DFT results

formula, symmetry, system, functional, remark, result
clean α-Al₂O₃(0001) surface, -, "surface Al atom (bonded to 3 O, and to I of the adsorbate; 0.4 Å above the adsorbate-free surface's top heavy atom; one of 3 alike) beside reacted HfI4 (split into HfI3 (on Al and O) and I (on Al)), coverage 0.73 per nm²", r²SCAN on r²SCAN+rVV10 geometries, other products may be lower, net Bader charge of the aluminum atom in the ground state 2.44 e; q_Bader(Al) with the core hole (hole charge included) 2.69 e
gaseous SiH2(OSiMe3)⁻, -, "singlet, anion of: dihydrido(trimethylsiloxo)silicon", ωB97X-D3(BJ), -, distance between the central Si atom and a coordinating H atom 1.553 Å; distance between the central Si atom and a coordinating O atom 1.762 Å; H-Si-H angle (at the central atom) 92 degrees; H-Si-O angle (at the central atom) 98 degrees
interstitial H in amorphous In-Zn oxide (In:Zn = 1:5), -, -, HSE06 + transition-state theory with r²SCAN prefactors, "a learned potential made the glass; the activation energy is too high, to judge by measurements", "SD over samples of the activation energy for defect diffusion (charge +1, 100–400 °C) 0.15 eV"
alpha-quartz SiO2, P3221, "interstitial Ir, in its lowest form at each charge", hybrid DFT (HSE06), the supercell may bias an open shell's anisotropy; not checked against measurements, "formation energy change ΔE_form of the defect in charge state 0 for a -1.5% hydrostatic change in cell volume 95 meV; formation energy change ΔE_form of the defect in charge state 0 for a +1.5% hydrostatic change in cell volume -92 meV; strain-induced shift in formation energy under -2% in-plane biaxial strain on (001), charge state q = 0 185 meV; strain-induced shift in formation energy under +2% in-plane biaxial strain on (001), charge state q = 0 -185 meV; ΔE_form (-1% strain, uniaxial stress ∥ [100], q = 0, most stable orientation) 28 meV; ΔE_form (+1% strain, uniaxial stress ∥ [100], q = 0, most stable orientation) -63 meV"
carbon-doped oxide (SiCOH) with two CH3 for every three Si (amorphous Si₂₇C₁₈O₄₅H₅₄ model), -, "reaction Si-CH3 + HF → Si-F + CH4 of one molecule with one Si-CH3 bond, at one 1.83 Å bond picked for a low transition state, with the attacked Si bonded to 3 O and 1 C, and the leaving C to 3 H and 1 Si at angles of 109°, 110° and 113° to the bond", r²SCAN on r²SCAN+rVV10 geometries, "barely checked against measurements; the glass is a bond-switching model; probably about 0.2 eV too low, to judge by coupled cluster on molecules", reaction barrier measured from the free molecule and the empty glass 1.46 eV; ΔE‡ relative to the molecule's lowest minimum beside the bond 1.75 eV
Au, Fm-3m, Hf on Au's site, DFT (PBEsol), this method missed its lab check, isotropic elastic dipole (positive for lattice expansion) 3.2 eV
single Si atom adsorbed on the bcc Mo(110) surface in each periodic cell, -, 112 Å² surface cell, DFT (r2SCAN), not checked against measurements, k∥-conserving fraction of electron reflection 0.74; electron interband reflection coefficient 0.22
an O vacancy near the interface of SiO2 on GaN(1-100), -, "0.7 Å into the amorphous SiO2 from interface 2, at a site bonded to 1 Ga + 1 Si", hybrid DFT (HSE06), one site in one model, "net spin magnetic moment in charge state +1 1 Bohr magnetons; minimum Si-Ga distance across the vacancy (q = +1) 3.93 Å; peak single-atom spin from Hirshfeld population analysis, on Ga, in the +1 charge state 0.55 Bohr magnetons"